Within TASK, B2BaCaO6Sr [#8] is found to have a mean electron mass of 0.78 electron masses.
Y4Al3GaO12 [P-1] was studied in HISS, where its mean electron mass equals 1.44 electron masses.
Within LDA, Be3Cd3SeTe5 [#156] is found to have a mean electron mass of 0.19 electron masses.
CsRb2KF4 [Imm2] was studied in PBEsol, where its mean electron mass equals 0.55 electron masses.